Simulation summary

- Ti6Al2O (P-3m1): sX-LDA calculated electronic band gap 0.00 eV
- Fe5Co6Al (Immm, orthorhombic), (001) slab, 11.9 Å film: DFT-HSE06 calculated electronic band gap 0.00 eV
- Cu4Zn2Ge2SeS3Te4 (Cm, monoclinic): DFT-PBEsol calculated electronic band gap 0.00 eV
- In2Au2Sn (P-3m1), (10-11) surface, 10.1 Å film: DFT-PBEsol calculated electronic band gap 0.00 eV
- SrMg2Zn2In2 (R-3m, rhombohedral), (11-20) slab, 6.9 Å film: r²SCAN+D3(BJ)+SOC calculated electronic band gap 0.00 eV
- Pt8Al, film with its surfaces parallel to the (100) planes, about 8 Å thick ({110} on the underlying cubic axes): DFT-PBEsol calculated electronic band gap 0.00 eV
- TiCu2Al (P6_3/mmc, hexagonal), (10-10) slab, 10.6 Å film: optPBE-vdW calculated electronic band gap 0.00 eV
- Y2PtTe, film with its surfaces parallel to the (11-20) planes, about 10 Å thick (on the ordered crystal's own axes), with Pd for the outermost Pt: HSEsol+SOC calculated electronic band gap 0.00 eV